Computed values

Crystal  Space group  Case  Method  Remark  Result
Hf2Sb  I4/mmm  (001) surface, 14.2 Å film  HSEsol  doubtful: it includes the strain energy of another functional's geometry  surface energy per unit area 2.67 J/m²
monoclinic PbSnSTe  Cm  -  LDA  -  calculated electronic band gap 0.44 eV
Ni3CuO  Pm-3m  -  MS1  -  DOS near EF (about ±0.4 eV) 1.175 states/eV per atom
orthorhombic Ba2CaF6  Immm  -  PBEsol  -  calculated largest gap near EF 6.678 eV; calculated energy gap between occupied and unoccupied states 6.678 eV
orthorhombic ordered Cd0.5Zn0.5S (100)  Pna21  10.2 Å slab  HSE06  -  calculated minimum direct band gap 2.822 eV
tetragonal Ti6C2O (001)  P42/mnm  4.6 Å slab  PBEsol  -  surface energy per unit area 3.28 J/m²
W6IrCo  Pm-3  Au substituting for Ir, 1 in 4  r2SCAN  -  DOS near EF (about ±0.4 eV) 0.831 states/eV per atom; spin polarization near the Fermi level -9.38 %; cell spin magnetic moment 9.85 Bohr magnetons; maximum spin magnetic moment on a single atom 1.694 Bohr magnetons
rhombohedral MgMnIn4S8  R3m  P substituting for S (next to 3 In and 1 Mg), 1/16 substitution  r2SCAN  not the ground state  cell length a 7.638 Å; c-axis length 18.59 Å; avg. dopant–NN distance (4 neighbors) 2.519 Å; relative change in mean atomic volume -0.034 %
Sb4S3Te3  P2/m  -  vdW-DF-cx  -  calculated electronic band gap 0.00 eV
Zr2CuAs4  P-4m2  neutral Zr-on-Cu antisite, 28-atom cell  HISS  -  DOS near EF (about ±0.4 eV) 0.239 states/eV per atom
cubic MoAl12  Im-3  Co substituting for Al, 8.33% Co-doped  r2SCAN  -  DOS near EF (about ±0.4 eV) 0.433 states/eV per atom
monoclinic MgHfTi2O7  C2  neutral O vacancy (site 2 of 4), vs. pure elements, 33 atoms/cell  r2SCAN+rVV10  doubtful: it includes the strain energy of another functional's geometry  E_form 6.54 eV